Simulation summary

With HSE, we obtain for cubic TiMnPtAl in #216 a calculated band-gap energy of 1.11 eV. With HSE, we obtain for monoclinic SnBi4S7 in #8 (-3% uniaxial strain along [100]) a calculated band-gap energy of 0.90 eV. Calculations on triclinic C2H8ClN5O in #2 (at 6 GPa) with B3PW91 yield a calculated band-gap energy of 5.87 eV. With SOGGA, we obtain for orthorhombic Fe4CoNi3B4 in #38 a calculated band-gap energy of 0.00 eV. Calculations on hexagonal ScInS2 in #194 (+1% biaxial strain in the (10-10) plane) with DD-r²SCANH+SOC yield a calculated band-gap energy of 1.14 eV. Calculations on Dy2S2Te in I4/mmm (on the lattice of Ce2S2Te) with r²SCAN-L yield a calculated band-gap energy of 0.00 eV. Calculations on monoclinic Au3Zn8 in #12 with WC yield a calculated band-gap energy of 0.00 eV. Calculations on rutile VO2 in #136 (+2.4% shear strain between [110] and [001]) with r²SCAN yield a calculated band-gap energy of 0.00 eV. In experiments on unstrained VO2 (P21/c), the optical gap is 0.6 eV (threshold of d-d transitions, optical absorption). Calculations on orthorhombic BaTl2O4 in #63 with HSE yield a calculated band-gap energy of 0.86 eV. Calculations on tetragonal Rb2TlCl5 in #107 (on the lattice of Cs2TlCl5) with LDA yield a calculated band-gap energy of 2.27 eV. Calculations on rhombohedral Mg3Cd5S8 in #160 with HSE yield a calculated band-gap energy of 2.67 eV. Calculations on trigonal YSc4AlN6 in #156 with GW (G0W0@HSE06) yield a calculated band-gap energy of 1.19 eV.